According to r2SCAN, a complex of an Al vacancy defect and Al-site Ca in corundum (aluminum(III) oxide) (remark: Ca_Al–v_Al(+1) can rearrange into a lower defect; a lower state of Ca_Al–v_Al(+1) may be missing; Ca_Al–v_Al(0) can rearrange into a lower defect; Ca_Al–v_Al can rearrange into a lower defect) has an ε(1+/0) − Ev of 0.57 eV.
According to r²SCAN+rVV10, the Ge2Te3(10-11) surface (space group P-31m) (top layer Te, then Ge) has an E_surf of 0.33 J/m2.
According to HSE06, Mg-site Cr in magnesium tellurite molybdate (MgMoTeO6) (space group P21212) (remark: further charges may be stable) has an ε(3+/1+) − Ev of 0.25 eV, an Ec − ε(3+/1+) of 3.94 eV, an ε(1+/0) − Ev of 3.82 eV and an Ec − ε(1+/0) of 0.37 eV.
At the DD-RSH-CAM level, Pb-site Tl in lead zirconate titanate 50/50 (Pb2ZrTiO6) (space group P4mm) shows an ε(1+/1−) − Ev of 1.13 eV and an Ec − ε(1+/1−) of 2.76 eV.
At the HSE06 level, H at an interstitial site in langasite-type La3Ga5SnO14 (remark: By its imaginary polar vibration the perfect crystal would distort at 0 K, and these numbers are for the undistorted form) shows an ε(1+/1−) − Ev of 4.00 eV and an Ec − ε(1+/1−) of 1.18 eV.
According to r2SCAN, the Cu2MnIn(111) surface (space group Fm-3m) (top layer Mn, then Cu) has a workfunction of 3.56 eV.
According to r²SCAN+rVV10 with HSE06 band edges, a Se vacancy defect in GeAsSe (space group C2/m) (optimal growth conditions for forming the defect) has a formation energy for EF in the middle of the band gap of 1.04 eV.
According to r2SCAN, the Sr4ZnIn3(001) surface (space group P4/mmm) (top layer half a plane of Zn, then Sr) has an E_surf of 0.77 J/m2.
Experimentally, Zr5Al3 (phase not stated) has a work function of 3 eV (1550 K, approximate). According to r2SCAN, the Zr5Al3(10-10) surface (space group P63/mcm) (top layer Zr, then Zr and Al) has a workfunction of 3.46 eV.
According to r²SCAN with HSE06 band edges, Ge-site Sb in Be2SnGeAs4 (space group I-4) (optimal growth conditions for forming the defect) has a charge-state +1 formation energy (EF at the VB maximum) of 0.18 eV and a charge-state 0 formation energy (EF at the VB maximum) of 1.17 eV.
At the r²SCAN with HSE06 band edges level, S-site N in wurtz-stannite Cu2HgSiS4 (2a (0, 0.36, 0.09), allowed μi giving the lowest defect ΔHf) (remark: further charges may be stable) shows a formation energy for EF in the middle of the band gap of 2.50 eV.
At the r2SCAN level, the half-Heusler ScRhTe(111) surface (top layer half a plane of Te, then Sc, from the bulk band edges) shows an electron affinity of 3.65 eV.
According to r²SCAN+rVV10 with HSE06 band edges, F vacancy in SnF4 (space group I4/mmm) (site 4e at 0 0 0.25) has an unpaired-electron count n_unp at a net charge of +1 of 0.00, an unpaired-electron count n_unp at a net charge of 0 of 1 and an unpaired-electron count n_unp at a net charge of -1 of 0.00.
According to r²SCAN with HSE06 band edges, S vacancy in MgHgS2 (space group P3m1) (site 1a at 0 0 0.63, in the growth that favours it most) has a formation energy for EF in the middle of the band gap of 0.85 eV.
According to r²SCAN with HSE06 band edges, Ca-site Li in SrCa2O3 (space group P-3m1) (remark: further charges may be stable) has an unpaired-electron count n_unp at a net charge of 0 of 1 and an unpaired-electron count n_unp at a net charge of -1 of 0.00.
According to r2SCAN, the (001) surface of HfTa5C4 (space group C2/m) (ending in Ta over C and Ta) has a workfunction of 4.35 eV.